DFT results

formula; symmetry; case; functional; remark; result
Ag-Al compound Ag7Al; Fmmm, orthorhombic; -; OFR2; -; theoretical E_gap 0.00 eV
Au5FCl4; I4/mmm, tetragonal; -; SevenNet-l3i5+D3(BJ) (machine-learned potential); -; atomic volume 25.6 Å^3/atom
zirconium vanadium nickel germanide (Zr2VNiGe2); P-4m2, tetragonal; -; PBEsol; -; magnetization M 0.16 μ_B/atom
Cu4In4Se7S; Imm2; -1.2% uniaxial strain along [010]; PET-OMAD-S (machine-learned potential); -; "E_strain 0.687 meV atom⁻¹; σ_uniaxial (tensile > 0) -0.763 GPa"
U-Ni-Ag-Sn compound U2NiAgSn2; P-6m2, hexagonal; -; PBEsol; -; magnetization M 0.86 μ_B/atom
Li5PSe; P4/mmm, tetragonal; -; HSE06; -; theoretical lowest direct bandgap 2.840 eV
tantalum oxide (Ta2O5); C2/m, monoclinic; under 12 GPa pressure; HSE06; doubtful: two programs disagree under PBEsol; "R at 589 nm 12.77 %; optical constant k at λ = 193 nm 0.929"
A15 V3Co; -; uniaxially strained by +2% along [110]; PET-OMat-S (machine-learned potential); -; "E_strain 3.423 meV atom⁻¹; σ_uniaxial (tensile > 0) 4.404 GPa"
barium strontium tin oxide (Ba3SrSn2O8); Amm2, orthorhombic; -; HSE06+BSE; -; BSE refractive index at 589 nm 2.107
Ta-Ni-Pt compound Ta6NiPt; Pm-3, cubic; -; r2SCAN+rVV10; -; atomic volume 16.6 Å^3/atom
As6WO12; R-3, rhombohedral; -; PET-OMat-S (machine-learned potential); -; atomic volume 17.8 Å^3/atom
HoPo; I4/mmm, tetragonal; +1% (001) biaxial strain; HSE06; doubtful: the cells may be in different spin or electronic states, so their differences needn't come from the stated change; "mean density of states in a window of roughly ±0.4 eV centred on EF 1.077 states/eV per atom; maximum site-projected spin moment 3.089 μ_B"
Mg3ZnSTe3; R3m, rhombohedral; -; HSE06; doubtful: it includes the strain energy of another functional's geometry; enthalpy of formation -1.01 eV atom⁻¹
InGa3PSb3; Amm2, orthorhombic; +3% (100) biaxial strain, out-of-plane dimension fixed; r2SCAN; -; "E_strain 19.64 meV atom⁻¹; half-trace of the in-plane stress tensor (compression negative) 3.525 GPa"
C6H16O14; P-1, triclinic; under 1 GPa pressure; r2SCAN+D3(BJ); -; electron band mass 0.67 m₀
tantalum tungsten germanide (Ta2WGe2); P4/mbm, tetragonal; -3% (001) biaxial strain; mBEEF; -; mean density of states in a window of roughly ±0.2 eV centred on EF 0.527 states/eV per atom
molybdenum thallium oxide (MoTlO4); Cmmm, orthorhombic; -; r2SCAN; -; incompressibility 175 GPa
La-Ni-Sn compound La2NiSn; Pnma, orthorhombic; -; PBEsol; -; atomic volume 26.8 Å^3/atom
yttrium nickel aluminum germanide (Y2Ni4AlGe3); P-4m2, tetragonal; uniaxially strained by -1.5% along [100]; HISS; -; mean density of states in a window of roughly ±0.2 eV centred on EF 0.415 states/eV per atom
magnesium lutetium tungsten oxide (Mg2LuWO6); R3, rhombohedral; -; vdW-DF-cx; -; atomic volume 11.4 Å^3/atom
Ti-Co-Mg compound Ti2Co3Mg2; R3m, rhombohedral; fixed Ti2Co3Al2 cell; r2SCAN; -; "mean nearest-neighbour (NN) spacing 2.504 Å; mean bond length between the Mg site and its 12 nearest neighbours 2.725 Å"
titanium tantalum germanide (TiTa2Ge6); C222, orthorhombic; uniaxially strained by +0.8% along [001]; r2SCAN; -; "mean density of states in a window of roughly ±0.2 eV centred on EF 0.263 states/eV per atom; σ_uniaxial (tensile > 0) 2.832 GPa"
ZnY2SiN4; I-42m, tetragonal; -; MS0; -; electron band mass 0.26 m₀
ScAgTeSe; P2/m; -; PET-MAD-S 1.6 (machine-learned potential); -; enthalpy of formation -1.10 eV atom⁻¹
Al-Rh-Co-Ir compound Al3RhCo4Ir4; P2/m, monoclinic; -; PET-OMat-S (machine-learned potential); -; "polycrystalline shear modulus in the Voigt-Reuss-Hill approximation 64.32 GPa; Hill-averaged Young's modulus 173.7 GPa; Poisson's ratio (Voigt–Reuss–Hill average) 0.350; longitudinal wave speed cL in a polycrystal 4.694 km s⁻¹; S-wave velocity of the polycrystalline material 2.254 km s⁻¹; θD from the mean sound velocity 321.0 K"
C14H4S12; P-1, triclinic; -; DD-r2SCANH; -; theoretical E_gap 2.70 eV
Au-Rh compound AuRh7; Fm-3m, cubic; uniaxially strained by +2.4% along [110]; SevenNet-0 (machine-learned potential); -; atomic volume 14.7 Å^3/atom
Cd4SeS3; Cmmm, orthorhombic; -; r2SCAN; -; atomic volume 21.0 Å^3/atom
Cd4Hg2SeTe5; Cm; at 3 GPa; HSE06; -; atomic volume 32.2 Å^3/atom
Mo4GaGeC2; P-6m2; -3% uniaxial strain along [0001]; LDA; -; mean density of states in a window of roughly ±0.2 eV centred on EF 0.529 states/eV per atom
lanthanum aluminum hafnium oxide (LaAlHfO5); C2/c, monoclinic; -; PBEsol; -; theoretical E_gap 3.63 eV
Sr2Ca2Sb2Se; I4/mmm, tetragonal; fixed Sr2Ca2Sb2S cell; HSE06; -; theoretical E_gap 1.34 eV